First-principles data

formula & system & method & remark & adiabatic electron affinity (the anion is rearranged) [eV] \\
\hline
gaseous ZrH(iPr)2 & name: hydridodiisopropylzirconium & ωB97M-V//ωB97X-D3(BJ) & not checked against measurements; a ground state's spin is unsure & 0.29 \\